* quaternary Heusler MnCoNiSn, -1% (001) biaxial strain: r2SCAN density of states within about 0.2 eV of the Fermi level 0.254 states/eV per atom, mean Fermi velocity 7.042 10⁵ m/s, spin polarisation near the Fermi level 21.25 %, largest spin moment on one atom 3.863 μB, energy relative to the unstrained cell 1.658 meV/atom, mean in-plane stress, positive in tension -1.946 GPa
* BaMnPF in P4/nmm: r2SCAN+rVV10 density of states within about 0.2 eV of the Fermi level 0.345 states/eV per atom, spin polarisation near the Fermi level -50.69 %, largest spin moment on one atom 4.245 μB
* Ti2PtPdGa2 in P-6m2: WC density of states within about 0.2 eV of the Fermi level 0.632 states/eV per atom
* WAg2Cu in I4/mmm, in the WRh2Cu lattice: r2SCAN+SOC density of states within about 0.2 eV of the Fermi level 0.679 states/eV per atom, mean Fermi velocity 2.912 10⁵ m/s
* Ag3BiS4 in I-42m: LDA density of states within about 0.2 eV of the Fermi level 0.525 states/eV per atom
* Sc2NiSb in Amm2, in the Sc2NiAs lattice: r2SCAN density of states within about 0.2 eV of the Fermi level 0.498 states/eV per atom, mean Fermi velocity 3.358 10⁵ m/s
* CdPdNiIn in F-43m, on the lattice of MgPdNiIn: SOGGA11 density of states within about 0.2 eV of the Fermi level 0.511 states/eV per atom, mean Fermi velocity 7.174 10⁵ m/s, largest spin moment on one atom 0.000 μB
* TiTe4 in P4/mcc: BEEF-vdW density of states within about 0.2 eV of the Fermi level 0.355 states/eV per atom